DFT results

DD-PBE0 predicts that interstitial hydrogen in amorphous In2O3 (realization no. 4 of the 180-atom cell) (remark: a learned potential made the glass; the activation energy is too high, to judge by measurements) has a long-range E_m from the lowest-energy site in the +1 charge state of 1.39 eV.
HSE gives H interstitial in 2:1:3 (In:Ga:Zn) amorphous In-Ga-Zn oxide (realization no. 6 of the 162-atom cell) (remark: a learned potential made the glass; the activation energy is too high, to judge by measurements) a long-range E_m from the lowest-energy site in the +1 charge state of 1.50 eV.
r²SCAN gives interstitial H in amorphous Ga-Zn oxide (Ga:Zn = 1:5) (150-atom sample no. 7) (remark: a learned potential made the glass; the activation energy is too high, to judge by measurements) a long-range E_m from the lowest-energy site in the +1 charge state of 1.36 eV.
r²SCAN gives interstitial H in amorphous In-Ga oxide (In:Ga = 1:2) (180-atom sample no. 4) (remark: a learned potential made the glass; the activation energy is too high, to judge by measurements) a long-range E_m from the lowest-energy site in the +1 charge state of 1.54 eV.